{"formula": "BaSrRhGe", "sg": "R3m, No. 160", "case": "Mg replacing Sr (Mg_Sr), 1-in-7 replacement", "xc": "SG4", "DOS near EF (about ±0.4 eV) [states/eV per atom]": 0.889}
{"formula": "La4SbSe3", "sg": "I4/mmm, No. 139", "case": "Bi replacing Sb (Bi_Sb), 1-in-5 replacement", "xc": "PBEsol", "DOS near EF (about ±0.4 eV) [states/eV per atom]": 0.566}
{"formula": "Hf4CN", "sg": "I41md, No. 109", "case": "B replacing N (B_N), 1-in-6 replacement", "xc": "HSE06", "DOS near EF (about ±0.4 eV) [states/eV per atom]": 0.369}
{"formula": "TiPt3Se8", "sg": "P2/m, No. 10", "xc": "r2SCAN+D3(BJ)", "DOS near EF (about ±0.4 eV) [states/eV per atom]": 0.257}